When a complex of a F substitutional on O and a Zr substitutional on Si (F_O–Zr_Si) in alpha-quartz silicon dioxide (P3_221, No. 154) (charge -1, atom: F with 1 Zr at 1.99 Å and 1 O at 2.54 Å, part of the defect) is calculated with PBEsol ΔSCF on r²SCAN geometries (remark: such values missed their lab check, which had only other elements), the F 1s core-level binding energy shift relative to substitutional F on the O site in charge state +1 is -7.29 eV.

When a complex of a F substitutional on O and a N substitutional on O (F_O–N_O) in monoclinic hafnium dioxide (P2_1/c, No. 14) (charge 0, on the O site with 3 Hf at 2.04 to 2.14 Å and the O site with 4 Hf at 2.14 to 2.25 Å, atom: F with 3 Hf at 2.11 to 2.31 Å, 3 O at 2.53 to 2.71 Å and 1 N at 2.54 Å, part of the defect) is calculated with PBEsol ΔSCF on r²SCAN geometries (remark: such values missed their lab check, which had only other elements), the F 1s core-level binding energy shift relative to substitutional F on the O site in charge state +1 is -0.42 eV.

When an F atom (bonded to Si; accepting an H bond from O; one of 2 alike) of intact adsorbed SiF2 on hydroxylated α-Al2O3(0001) slab carrying 15.3 bridging OH groups per square nanometer of surface (adsorbed at an areal density of 0.73/nm²) is calculated with PBEsol ΔSCF on r²SCAN+rVV10 geometries (remark: not checked against measurements), the F 1s core-level shift (CLS) from the line of F bound to Si in gas-phase SiF2 is -3.26 eV.

When an F atom (bonded to 3 Ru of the surface; accepting an H bond from F) of reacted F2 (split into HF (with H from the slab, with no bond to the surface) and F (on Ru)) on Ru(0001) fully covered with fcc-site H (adsorbed at an areal density of 0.99/nm²) is calculated with r²SCAN ΔSCF on r²SCAN+rVV10 geometries (remark: not checked against measurements; other products may be lower), the F 1s XPS BE shift (ref. F bonded to F in F2 gas, adsorbate-free surface WF added) is -8.55 eV, the F 1s core-level shift in the initial-state approximation (referenced to F bonded to F in gas-phase F2, with the pre-adsorption work function added) is -3.39 eV and the final-state effect on the fluorine 1s core-level shift from fluorine bonded to another F atom in an isolated F2 molecule after vacuum-level alignment with the adsorbate-free surface's work function is -5.16 eV.

When an F atom (bonded to Hf; accepting an H bond from N; one of 2 alike) of intact adsorbed HfF4 on NH2- and NH-covered beta-phase Si3N4(0001) (6.0 and 6.0 per nm², respectively) (adsorbed at an areal density of 0.67/nm²) is calculated with HSE06 ΔSCF on r²SCAN+rVV10 geometries (remark: not checked against measurements), the F 1s core-level shift (CLS) from the line of F bound to Hf in gas-phase HfF4 is -3.87 eV.

When an F atom (bonded to C, and to Mo of the surface; F-C 1.54 Å, F-surface Mo 2.28 Å) of intact adsorbed hexafluorobutadiene on adsorbate-free Mo(110) (adsorbed at an areal density of 0.89/nm²) is calculated with PBEsol ΔSCF on r²SCAN+rVV10 geometries (remark: not checked against measurements; at best metastable, as a reacted form is lower), the core-level shift (CLS) of F 1s, after addition of the surface's pre-adsorption work function, with respect to F bonded to C and 1.35 Å from its heavy neighbour in the free C4F6 molecule is -4.09 eV.

We ran PBEsol ΔSCF on r²SCAN+rVV10 geometries on an F atom (bonded to B; one of 2 alike) of intact adsorbed BF3 on pristine am-InGaZnO4 surface (adsorbed at an areal density of 0.86/nm²) (remark: not checked against measurements; one small patch, and a learned potential made the glass) and found that its F 1s core-level shift (CLS) from the line of F bound to B in gas-phase BF3 is -3.13 eV.

We ran HSE06 ΔSCF on r²SCAN+rVV10 geometries on an F atom (bonded to 2 Zr of the surface) of reacted XeF2 (split into Xe (on Zr) and 2 × F (on Zr)) on ZrO2(-111) (monoclinic, clean surface) (adsorbed at an areal density of 0.75/nm²) (remark: not checked against measurements; other products may be lower) and found that its F 1s core-level shift (CLS) from the line of F bound to Xe in gas-phase XeF2 is -1.37 eV.